Q: What does vdW-DF-cx give for Pb₂TiF₈ (space group C2/m, #12) (remark: doubtful)?
A: The conduction-band effective mass is 4.72 m0.

Task: estimate the GGA-PBEsol result for Cs₅CuSbAs (space group R3m, #160).
Answer: bulk elastic modulus 16 GPa

Task: estimate the PET-OMat-S (machine-learned potential) result for CdPb₃Se₄ (space group Pm3̄m, #221).
Answer: GH 23.79 GPa, E_Hill 61.33 GPa, largest normal-mode wavenumber at the simulation cell's Brillouin-zone center 89.03 cm^-1, Voigt-Reuss-Hill Poisson ratio ν_VRH 0.289, polycrystalline P-wave velocity 3.246 km/s and polycrystalline transverse sound velocity 1.769 km/s

Q: What does HSEsol+SOC give for Ti3Nb3Ir2 (space group R32)?
A: The near-Fermi-level density of states (DOS, window half-width ≈ 0.2 eV) is 0.527 states/eV per atom.

Q: What does Stillinger-Weber (force field) give for Cd3HgTe4 (space group R3m) (+2.25% uniaxial strain along [1-100], other dimensions held)?
A: The lowest q = 0 optical phonon frequency ν_opt (minus sign if imaginary) is 31.33 cm^-1.

Q: What does PET-OMAD-S (machine-learned potential) give for Ca3MgSc2Ag6 (space group I4mm)?
A: The formation energy from the elements is -0.27 eV/atom.

Task: estimate the GGA-PBEsol result for Mg4SSeTe2 (space group R3m).
Answer: calculated bandgap energy 1.50 eV

Task: estimate the GGA-PBEsol result for Sc2InN3 (space group Immm) (+1.6% biaxial strain in the (010) plane) (remark: without LO-TO splitting).
Answer: ω_max(Γ) 540 cm^-1

Q: What does r²SCAN give for AgAuIn₂Te₄ (space group Fmm2, #42)?
A: The hole effective mass (harmonic mean over directions) is 0.579 m0, the largest normal-mode wavenumber at the simulation cell's Brillouin-zone center is 197.0 cm^-1 and the enthalpy of mixing ΔH_mix from the I4̄2m end members AuInTe₂ and AgInTe₂ is -4.831 meV/atom.

Experimentally, Ag0.5Au0.5 (alloy, Fm-3m) has a formation enthalpy of -0.95 kcal/mol (solid solution).
Q: What does r2SCAN+SOC give for AuAg (space group I4₁/amd, #141)?
A: The formation energy from the elements is -0.07 eV/atom.

Q: What does r²SCAN give for Cd₂InPN₄ (space group Pmn2₁, #31)?
A: The density ρ is 6.609 g cm⁻³, the mean nearest-neighbor separation is 1.860 Å, the cell parameter a is 6.474 Å, the lattice parameter b is 6.011 Å, the lattice constant c is 5.510 Å and the average Cd-site bond length (4 nearest neighbors) is 2.249 Å.

Q: What does r²SCAN give for Ag₅Al (space group P4/mmm, #123) (uniaxial strain ∥ [100]: +1.5%)?
A: The lattice constant c is 11.79 Å, the density ρ is 9.244 g cm⁻³, the mean nearest-neighbor separation is 2.827 Å, the minimum first-shell distance around Ag is 2.764 Å, the first-shell Ag bond distance (max.) is 2.957 Å and the average strain perpendicular to the loading direction is -0.615 %.

Task: estimate the B1WC result for Ca₃PIBr₂ (space group P4/mmm, #123) (fixed Ca₃AsIBr₂ cell).
Answer: calculated bandgap energy 2.32 eV

Q: What does r2SCANh give for Cd₅S₂Te₃ (space group Imm2, #44)?
A: The calculated bandgap energy is 1.26 eV.

Task: estimate the HSE result for Sn3NiN (space group Cmcm).
Answer: lowest q = 0 optical phonon frequency ν_opt (minus sign if imaginary) -199.6 cm^-1

Q: What does r²SCAN give for beta-TaNO?
A: The εs is 25.2.

Q: What does HISS give for Ga₂Al₂As₃Sb (space group C2, #5)?
A: The lowest q = 0 optical phonon frequency ν_opt (minus sign if imaginary) is 88.16 cm^-1.

Q: What does SOGGA give for RbNaHgF6 (space group P312) (on the lattice of CsNaHgF6)?
A: The near-Fermi-level density of states (DOS, window half-width ≈ 0.2 eV) is 1.230 states/eV per atom.

Task: estimate the HSE06+BSE result for SrMgSF2 (space group P4mm).
Answer: index of refraction at 589 nm (excitons included) 1.948

Q: What does r²SCAN give for RuSi (space group P4/nmm)?
A: The atomic volume is 13.2 Å3/atom.

Q: What does r²SCAN give for BaCaBiTaO₆ (space group Cm, #8) (fixed BaSrBiTaO₆ cell)?
A: The mean nearest-neighbor separation is 2.115 Å and the average Ca-site bond length (5 nearest neighbors) is 2.431 Å.

Task: estimate the GFN1-xTB (tight binding) result for Sn₃Si (space group Pmma, #51).
Answer: atomic volume 30.6 Å3/atom

Task: estimate the PET-OMat-S (machine-learned potential) result for YCuZn₅ (space group P4/mmm, #123).
Answer: atomic volume 17.8 Å3/atom

Q: What does r²SCAN give for CsYIn₂I₄Br₂ (space group P1, #1)?
A: The average high-frequency dielectric constant is 3.851 and the directionally averaged long-wavelength refractive index is 1.962.

Task: estimate the GGA-PBEsol result for YPdP (space group P63/mmc) (+3% biaxial strain in the (0001) plane) (remark: without LO-TO splitting).
Answer: ω_max(Γ) 276 cm^-1

Q: What does HSE give for AgInCl₄ (space group I4̄, #82) (at a pressure of 3 GPa) (remark: without LO-TO splitting)?
A: The ω_max(Γ) is 327 cm^-1.

Task: estimate the r²SCAN result for HfAuLi₂ (space group F4̄3m, #216) (fixed HfAuZn₂ cell).
Answer: lowest q = 0 optical phonon frequency ν_opt (minus sign if imaginary) 119.5 cm^-1

Q: What does PET-MAD-S 1.6+D3(BJ) (machine-learned potential) give for TaP (space group I41md) (-2.4% uniaxial strain along [110])?
A: The atomic volume is 15.2 Å3/atom.

Q: What does GGA-PBEsol give for MgAgSeSO₆ (space group Cm, #8)?
A: The bulk elastic modulus is 53 GPa.

Task: estimate the PBEsol+DMFT result for AgMn2GaTe4 (space group I-42m) (remark: not the ground state).
Answer: maximum long-time d-shell magnetic moment in the paramagnetic phase 4.804 Bohr magnetons and maximum short-time (τ = 0) d-shell moment 4.825 Bohr magnetons

Task: estimate the PET-OMAD-S (machine-learned potential) result for NaLiZrSe3 (space group C2/m).
Answer: GH 25.11 GPa, E_Hill 61.92 GPa, largest normal-mode wavenumber at the simulation cell's Brillouin-zone center 272.5 cm^-1, enthalpy of mixing ΔH_mix from the C2/m end members Na₂ZrSe₃ and Li₂ZrSe₃ 4.392 meV/atom, Voigt-Reuss-Hill Poisson ratio ν_VRH 0.233 and polycrystalline P-wave velocity 3.986 km/s

Q: What does HSE06+D3 give for InSiS₃ (space group P3̄1m, #162) (+1% (0001) biaxial strain)?
A: The relative change in the (0001) interplanar spacing is -0.277 %.